Task: estimate the rev-vdW-DF2 result for Al(iPr-amd) adsorbed on Al/Cu-terminated η2-CuAl(001) (axes b < c < a) (iPr-amd: N,N'-diisopropylacetamidinate).
Answer: shortest Al(adsorbate)–Al(surface) bond length 2.63 angstrom, shortest adsorbate-to-substrate Al–Cu bond distance 2.75 angstrom, shortest adsorbate-to-substrate N–Al bond distance 2.06 angstrom, length of the Al–C bond in the adsorbed state 2.50 angstrom, maximum C-C bond length within the adsorbate 1.53 angstrom and longest Al–N bond in the adsorbed species 2.13 angstrom

Q: What does rev-vdW-DF2 give for Al(CH3)2 adsorbed on Al-terminated RuAl(100) precovered with 2.5 (EtCp) per nm² (1.61 nm² cell) (remark: the layer rearranges into a higher form than its reference, and a lower one may exist; an adsorbed state may be short-lived; the search may have missed a lower arrangement of the layer)?
A: The shortest Al(adsorbate)–Al(surface) bond length is 2.50 angstrom, the shortest adsorbate-to-substrate Al–Ru bond distance is 2.75 angstrom, the shortest adsorbate-to-substrate C–Al bond distance is 2.52 angstrom, the longest Al–C bond in the adsorbed species is 2.05 angstrom and the longest C–H bond in the adsorbed species is 1.11 angstrom.

Task: estimate the rev-vdW-DF2 result for AlH2Cp adsorbed on Al-terminated D023-ZrAl3(110).
Answer: shortest Al(adsorbate)–Al(surface) bond length 2.63 angstrom, shortest adsorbate-to-substrate Al–Zr bond distance 2.78 angstrom, shortest adsorbate-to-substrate H–Al bond distance 1.76 angstrom, length of the Al–C bond in the adsorbed state 2.09 angstrom, maximum C-C bond length within the adsorbate 1.45 angstrom and length of the Al–H bond in the adsorbed state 1.80 angstrom